Computed values

Crystal & Theory & Remark & Enthalpy of reaction at 298 K [eV] \\
\hline
reaction 1/2 [RuF5]2(g) + 5/8 Si2H6(g) → Ru(s) + 5/4 SiF4(g) + 15/8 H2(g) & ωB97M(2) with measured sublimation enthalpies & the same calculation in ωB97M-V missed its lab check & -11.30 \\
reaction Mo((CH3)3CN)2(N(CH3)2)2(g) + 6 N2H4(g) → Mo(s) + 12 HCN(g) + 21 H2(g) + 2 N2(g) & ωB97M-V with measured sublimation enthalpies & this method missed its lab check & 12.88 \\